DFT results

Task: estimate the HSE06 hybrid DFT result for FeZn₂Al₆ (P6̄2m).
Answer: density of states within about 0.4 eV of the Fermi level 0.279 states/eV per atom

Task: estimate the DFT (PBEsol) result for the (1 0 1) surface of Zr₄CuGa (P4/mcc) (8.1 Å film).
Answer: work function 3.65 eV

Q: What does r2SCAN meta-GGA give for Sc₄C₂SbTe (P6̄m2)?
A: The volume is 18.1 Å³/atom.

Q: What does DFT (PBEsol) give for SrTl₂AsP (P1)?
A: The theoretical band gap is 0.00 eV.

Q: What does DFT (PBEsol) give for the (0 1 0) surface of Ti₆RuCu₅ (Cmm2) (13.1 Å film)?
A: The work function is 4.28 eV.

Q: What does r²SCAN+SOC give for a neutral Rh-on-Au antisite defect (Rh_Au) (next to 2 Au and 6 Bi) in RhAu₂Bi₄ (C2/m) (28-atom cell)?
A: The density of states within about 0.4 eV of the Fermi level is 0.473 states/eV per atom.

Q: What does optB88-vdW give for a Se substitutional on S (Se_S) (site 2 of 3) in Ta₂PdS₆ (C2/m) (1 in 18)?
A: The density of states within about 0.4 eV of the Fermi level is 0.123 states/eV per atom.

As measured, bulk Li2O (Fm-3m) has a band gap of 8.0 eV (single crystal).
Task: estimate the HISS result for the (311) surface of Li2O (Fm-3m) (13.8 Å film).
Answer: theoretical band gap 4.58 eV